Relaxed structures from a DFT study of a free-standing (101) film of 2 cation layers cut from tetragonal (P42/nmc) Hf0.5Zr0.5O2; indexed on a 3.6 × 3.6 × 5.2 Å cell, Hf and Zr in alternate planes, bare

They can include metastable forms, forms that only their symmetry keeps from distorting, and reference structures, such as a clean host or a free molecule. Many lattices were held, and may come from another functional. Learned potentials proposed many of the starting structures, and made any amorphous part.

A film (4 Hf, 16 O and 4 Zr atoms), relaxed in r2SCAN+rVV10:
24
Lattice="7.1594 0 0 3.5797 6.2971 0 0 0 18.9" pbc="T T F"
O 3.187 0.046 7.01
O 8.946 4.013 7.241
O 5.426 3.562 7.322
O 7.08 0.229 7.367
Hf 3.617 4.488 7.894
Zr 1.854 1.088 8.07
Hf 7.189 4.626 8.064
Zr 5.516 1.552 8.179
O 3.548 2.324 8.539
O 7.354 2.41 8.693
O 5.321 5.576 8.979
O 8.459 6.051 9.035
O 3.222 4.457 9.859
O 1.928 1.441 10.229
O 5.424 1.932 10.241
O 7.07 4.363 10.241
Hf 7.395 2.384 10.804
Hf 3.568 2.7 10.797
Zr 8.833 5.563 10.993
Zr 5.42 5.613 11.067
O 7.1 0.345 11.508
O 3.612 0.219 11.757
O 8.929 3.528 11.76
O 4.829 3.905 11.89

A film (4 Hf, 16 O and 4 Zr atoms), relaxed in r2SCAN+rVV10:
24
Lattice="7.1594 0 0 3.5797 6.2971 0 0 0 19.1" pbc="T T F"
O 4.219 6.202 7.025
O 9.057 4.19 7.257
O 5.33 3.612 7.42
O 3.77 0.272 7.47
Hf 7.213 4.444 7.97
Zr 1.828 1.065 8.098
O 7.298 2.29 8.111
Hf 3.621 4.656 8.124
Zr 5.308 1.629 8.219
O 3.415 2.479 8.758
O 5.582 5.58 9.135
O 9.56 6.147 9.16
O 7.731 4.252 9.907
O 1.624 1.53 10.262
O 5.447 2.184 10.251
O 3.738 4.447 10.414
Hf 3.382 2.437 10.811
Zr 9.11 5.557 11.042
Zr 5.316 5.743 11.144
Hf 7.213 2.723 11.183
O 3.726 0.423 11.442
O 7.109 0.418 11.851
O 9.076 3.526 11.94
O 6.066 4.115 12.075
